DFT results

rev-vdW-DF2//r2SCAN+rVV10 predicts that the reaction SiHCl3(g) → SiCl3* + H* (dissociative adsorption) at two neighbouring rebonded atoms at a step's foot (bare Si and bare Si) on clean Si(001)-(2×1) terraces separated by rebonded SB steps (4.73 nm² surface cell) (remark: not checked against measurements; the steps were kept buckled, though a level form with spins is lower in some methods) has an adsorption energy before reaction (negative if bound) of -0.47 eV.